DFT results

* the reaction ZrI4* + SiCl3* → ZrI3* + SiCl3I* on Si-terminated ZrSi2(021) (axes c < a < b): rev-vdW-DF2 (remark: close to its periodic image, so may depend on the cell's size) Zr-I distance in the transition state (breaking bond) 3.48 Å, I-Si distance in the transition state (forming bond) 4.07 Å, magnitude of the transition state's imaginary frequency (rigid slab) 20 cm-1, net Bader charge on the adsorbate in the transition state -0.60 e, zero-point correction to the forward barrier 0.01 eV